At the DFT-r2SCAN level, the (010) surface plane of TaV2C [Cmcm] shows an O adsorption energy (r2SCAN) of -3.033 eV.

At the DFT-r2SCAN level, the (112) surface plane of ScPd5Te [P4/mmm] (slab: large) shows an O adsorption energy (r2SCAN) of -0.05 eV, a r2SCAN-calculated adsorption energy E_ads for CO of -2.06 eV and a r²SCAN adsorption energy difference ΔE_O − ΔE_CO of 2.014 eV.

According to DFT-r2SCAN, the (121) surface plane of YMoO3 [Pnma] has an O adsorption energy (r2SCAN) of -2.19 eV.

At the DFT-r2SCAN level, cubic Laves phase ZrMo2 (remark: −3.16 eV and −2.43 eV on other faces) shows an O adsorption energy (r2SCAN) of -3.38 eV.

At the DFT-r2SCAN level, the (112) surface plane of SrAg2Bi2 [P4/nmm] shows an O adsorption energy (r2SCAN) of 0.453 eV, a r2SCAN-calculated adsorption energy E_ads for OOH of 2.57 eV and a r²SCAN adsorption energy difference ΔE_O − ΔE_OOH of -2.12 eV.

According to DFT-r2SCAN, the (10-2) surface plane of sylvanite AgAuTe4 (slab: large) has an O adsorption energy (r2SCAN) of 1.348 eV, a r2SCAN-calculated adsorption energy E_ads for OOH of 3.68 eV and a r²SCAN adsorption energy difference ΔE_O − ΔE_OOH of -2.33 eV.

At the DFT-r2SCAN level, the (131) surface plane of Fe5Pt [Cmmm] (slab: large) shows an O adsorption energy (r2SCAN) of -1.188 eV.

At the DFT-r2SCAN level, the (100) surface plane of Mn11Ge8 [Pnma] shows an O adsorption energy (r2SCAN) of -0.91 eV, a N adsorption energy (r2SCAN) of -0.30 eV and a nitrogen adsorption energy minus oxygen adsorption energy with the r2SCAN meta-GGA functional of 0.612 eV.

At the DFT-r2SCAN level, the (10-10) surface of LaNi4Cu [P-6m2] shows an O adsorption energy (r2SCAN) of -2.15 eV, a C adsorption energy (r2SCAN) of 1.42 eV and a carbon adsorption energy minus oxygen adsorption energy with the r2SCAN meta-GGA functional of 3.577 eV.

According to DFT-r2SCAN, the (001) surface plane of TmNiIr [Imma] has an O adsorption energy (r2SCAN) of -1.69 eV, a N adsorption energy (r2SCAN) of -1.20 eV and a nitrogen adsorption energy minus oxygen adsorption energy with the r2SCAN meta-GGA functional of 0.493 eV.

According to DFT-r2SCAN, the (0001) surface plane of GaHf3N2 [P6_3/mmc] (slab: large) has an O adsorption energy (r2SCAN) of -3.94 eV.

According to DFT-r2SCAN, the (310) surface plane of YScZr8N10 [P4/m] has an O adsorption energy (r2SCAN) of -1.583 eV.

At the DFT-r2SCAN level, the (100) surface plane of PdAsS [P2_13] shows an O adsorption energy (r2SCAN) of 1.41 eV, a r2SCAN-calculated adsorption energy E_ads for CO of -0.34 eV and a r²SCAN adsorption energy difference ΔE_O − ΔE_CO of 1.749 eV.

At the DFT-r2SCAN level, the (001) surface plane of Na2Au5Sn3 [P-4m2] (slab: large) shows an O adsorption energy (r2SCAN) of 0.44 eV.

At the DFT-r2SCAN level, the (101) surface plane of Hf2Ni3Si4 [Cmce] shows an O adsorption energy (r2SCAN) of -1.92 eV, a C adsorption energy (r2SCAN) of 2.17 eV and a carbon adsorption energy minus oxygen adsorption energy with the r2SCAN meta-GGA functional of 4.09 eV.

At the DFT-r2SCAN level, Hf4ZrN5 [I4/m] shows an O adsorption energy (r2SCAN) of -1.643 eV.

According to DFT-r2SCAN, the (10-10) surface plane of V3SiC2 [P6_3/mmc] has an O adsorption energy (r2SCAN) of -1.342 eV.

According to DFT-r2SCAN, the (110) surface plane of Pr3Ni6Ga2 [Im-3m] has an O adsorption energy (r2SCAN) of -2.79 eV, a C adsorption energy (r2SCAN) of 1.12 eV and a carbon adsorption energy minus oxygen adsorption energy with the r2SCAN meta-GGA functional of 3.92 eV.

According to DFT-r2SCAN, the (103) surface plane of Mn2FeAl3 [P4/mmm] has an O adsorption energy (r2SCAN) of -1.28 eV, a C adsorption energy (r2SCAN) of 2.70 eV and a carbon adsorption energy minus oxygen adsorption energy with the r2SCAN meta-GGA functional of 3.98 eV.

At the DFT-r2SCAN level, the (100) surface plane of YAu2 [I4/mmm] (slab: large) shows an O adsorption energy (r2SCAN) of -2.05 eV.

According to DFT-r2SCAN, the (111) surface plane of Sc2SbS [Pnma] has an O adsorption energy (r2SCAN) of -2.745 eV.

At the DFT-r2SCAN level, the (112) surface of Mn2CoGe [Imm2] shows an O adsorption energy (r2SCAN) of -0.88 eV, a C adsorption energy (r2SCAN) of 2.48 eV and a carbon adsorption energy minus oxygen adsorption energy with the r2SCAN meta-GGA functional of 3.364 eV.

According to DFT-r2SCAN, HfMo2 [Fd-3m] (remark: −3.21 eV on another face) has an O adsorption energy (r2SCAN) of -3.47 eV.

According to DFT-r2SCAN, the (110) surface of InIrO4 [P2/c] (slab: large) has an O adsorption energy (r2SCAN) of 2.383 eV, a r2SCAN-calculated adsorption energy E_ads for OOH of 3.50 eV and a r²SCAN adsorption energy difference ΔE_O − ΔE_OOH of -1.11 eV.